Crystal	Space group	Method	Remark	Energy of mixing from Ca2BiAsO6 and Ca2BiPO6 in the Cmc21 structure [meV/atom]
Bi2Ca4AsPO12	Cm, #8	hybrid DFT (HSE06)	doubtful: it includes the strain energy of another functional's geometry	0.727